Calculated properties

ordered Cd0.5Zn0.5Te (P3m1, No. 156) / r2SCAN+rVV10 / electric field gradient V_zz at Cd: -0.68 ×10²¹ V/m² / EFG asymmetry parameter η at the Cd site: 0.00 / electric field gradient V_zz at Zn: -0.43 ×10²¹ V/m² / EFG asymmetry parameter η at the Zn site: 0.00 / abs(C_Q) for Zn: 1.26 MHz / highest pure quadrupole resonance frequency of zinc: 0.379 MHz
C13H20O2 (Cc, No. 9) / r2SCAN+rVV10 shifted to the HSE06 gap / refractive index n (λ → ∞): 1.61 / high-frequency dielectric constant: 2.58 / n at 589 nm: 1.62 / long-wavelength birefringence: 0.074 / 589 nm birefringence: 0.084 / ν_d: 52
Ho1 O1 P1 Zn1 (R-3m, No. 166) / r2SCAN meta-GGA / distance between the nearest holmium and oxygen atoms: 2.23 angstrom / distance between the nearest zinc and phosphorus atoms: 2.35 angstrom
C3H5N9O4 (P2_1/m, No. 11) / r2SCAN+rVV10 / mean atoms-in-molecules (AIM) basin volume for C: 4.9 Å³ / mean atoms-in-molecules (AIM) basin volume for H: 2.1 Å³ / mean atoms-in-molecules (AIM) basin volume for O: 15.6 Å³ / mean atoms-in-molecules (AIM) basin volume for N: 11.6 Å³
B1 Na3 P2 (P2_1/c, No. 14) / r2SCAN with spin–orbit coupling / spin-orbit-induced spin splitting in the valence band: 0.00 meV / spin-splitting parameter α of the valence band: 0.00 eV Å / magnitude of the conduction-band spin splitting: 0.00 meV / SOC-induced spin-splitting parameter α (conduction band): 0.00 eV Å
Au1 Ba2 La1 O6 (Fm-3m, No. 225), Au-197 Moessbauer spectrometry / r2SCAN meta-GGA / quadrupole splitting ΔE_Q of Au: 0.00 mm/s
K4 Np3 O12 Rb1 (I4/mmm, No. 139) / r2SCAN+U / distance between the nearest neptunium and oxygen atoms: 1.83 angstrom / distance between the nearest rubidium and oxygen atoms: 2.55 angstrom / distance between the nearest potassium and oxygen atoms: 3.10 angstrom
Co1 Gd1 O6 Te1 (P-31c, No. 163) / r2SCAN+U / site-resolved magnetic moment (Gd): 6.87 μB